At the r²SCAN+rVV10 level, a copper(111)/corundum-structured alumina(11−20) stack shows a spacing of 1.79 Å. According to r²SCAN+rVV10 with HSE06 band edges, Ir(111) on Ta2O5(111) (B-type pentoxide structure) has an electron barrier of 1.55 eV. According to r²SCAN+rVV10, bismuth oxychloride (001)/magnesium germanium phosphide (100) has a work of separation of 0.428 J/m², a shortest distance across of 2.53 Å and an interface dipole of -0.0537 eV. According to r²SCAN+rVV10, strontium hafnate (010)/tetragonal barium titanate (100) has a work of separation of 3.10 J/m², a shortest distance across of 1.92 Å and an interface dipole of -2.83 eV. At the r2SCAN meta-GGA level, ZnIn2SnN4 [Pmn21] shows a density of 6.71 g/cm³, an energy above competing phases of 6 meV/atom and a cohesive energy of 3.66 eV/atom. According to r²SCAN+rVV10, Pnma PbCl2(001) on Pmn21 Te2SO7(110), fit 4 has a work of separation of 0.273 J/m², a shortest distance across of 2.51 Å and an interface dipole of -0.255 eV. At the r²SCAN+rVV10 level, potassium iodide (100)/SrCaSn(100) shows a work of separation of 0.504 J/m², a shortest distance across of 3.18 Å and an interface dipole of 0.261 eV. According to r²SCAN with HSE06 band edges, AuPt on amorphous SiO2 (remark: a learned potential made the glass; doubtful) has a hole barrier of 4.20 eV.